According to r²SCAN, Cd4Hg3S6Se (R3m, rhombohedral) has an atomic volume of 26.2 Å3/atom. According to r²SCAN, MgZn5O6 (C222, orthorhombic) (+1.6% (010) biaxial strain, out-of-plane dimension fixed) has a directional harmonic mean hole mass ⟨1/mh*⟩⁻¹ of 0.689 m_e, a strain energy Es of 5.572 meV/atom and a mean biaxial stress (tension positive) of 4.638 GPa.